Sc$_4$AuGeC$_2$ (P$\bar{6}$m2, No. 187); r²SCAN; ⟨ε$_2$^inter⟩ (800–2500 nm) 15
Ag$_6$MoF$_{12}$ (R$\bar{3}$, No. 148); r²SCAN (remark: metallic, and in good metals electrons carry most of the heat); bulk/shear modulus ratio 9.26; longitudinal sound velocity 2.94 km s⁻¹; transverse elastic wave velocity v$_t$ 0.90 km s⁻¹; Debye velocity 1.03 km s⁻¹; θ$_D$ 123 K; glass limit of κ$_{lat}$ 0.42 W m⁻¹ K⁻¹
AgBeF$_3$ (C2/c, No. 15); r²SCAN; n(Ag 4d) per atom summed over filled states 9.9; centroid of the occupied Ag 4d PDOS (E$_{VBM}$ = 0) -0.72 eV; n(F 2p) per atom summed over filled states 5.6; centroid of the occupied F 2p PDOS (E$_{VBM}$ = 0) -4.15 eV
EuAu$_2$(SO$_4$)$_4$ (C2/m, No. 12); r²SCAN; DOS at E$_F$ with SOC 0.53 per eV per atom